Computed values

The C interstitial in beta-Si3N4 (charge state +2) was studied in r²SCAN, where its QTAIM charge of a single N atom 3.1 Å away from the defect centre equals -2.31 e, its QTAIM charge of a single Si atom 3.1 Å away from the defect centre equals 3.09 e and its QTAIM charge of a single N atom 3.4 Å away from the defect centre equals -2.31 e.